Computed values

r2SCAN gives the (0001) surface of Ti2SnC MAX phase (P63/mmc) (ending in Sn over Ti) an electron work function of 5.04 eV.